r²SCAN+SOC gives the (110) face of TiRuRhZn (space group #216) (4.3 Å thick film) a surface energy of 2.19 J/m^2.
DFT (r2SCAN) predicts that the (010) surface of V2IrTe6 (space group C2/m) (5.9 Å film) has a surface energy of 0.82 J/m^2.
vdW-DF-C09 gives the (110) face of VAgAl2 (space group #123) (3.9 Å thick film) (remark: doubtful: it includes the strain energy of another functional's geometry) a surface energy of 1.78 J/m^2.
SevenNet-0 (machine-learned potential) gives the (101) surface of Mn2GeSe4 (space group I-42m) (15.2 Å film) (remark: not the ground state) a surface energy of 0.31 J/m^2.
PET-OMAD-S (machine-learned potential) predicts that the (10-10) face of Y2ZrZn3 (space group #164) (12.6 Å thick film) has a surface energy of 1.24 J/m^2.
MACE-MPA-0 (machine-learned potential) gives the (010) surface of MgSe2 (space group C2/m) (8.9 Å film) a surface energy of 0.37 J/m^2.
hybrid DFT (HSE06) predicts that the (110) face of TiVC (space group #109) (8.5 Å thick film) (remark: doubtful: it includes the strain energy of another functional's geometry) has a surface energy of 2.20 J/m^2.
DFT (r2SCAN) gives the (11-20) surface of Ba4SiGe (space group R-3m) (5.5 Å film) a surface energy of 0.44 J/m^2.
WC gives the (110) face of zinc orthostannate (space group #65) (14.4 Å thick film) (remark: doubtful: it includes the strain energy of another functional's geometry) a surface energy of 0.45 J/m^2.
hybrid DFT (HSE06) predicts that the (100) face of YMoN3 (space group #40) (7.4 Å thick film) has a surface energy of 1.23 J/m^2.
r²SCAN+SOC gives the (001) surface of NbAu4 (space group I4/mmm) (10.2 Å film) (remark: doubtful: it includes the strain energy of another functional's geometry) a surface energy of 0.97 J/m^2.
DFT-PBEsol predicts that the (100) face of Ti5ZnSb2 (space group #140) (10.4 Å thick film) has a surface energy of 1.68 J/m^2.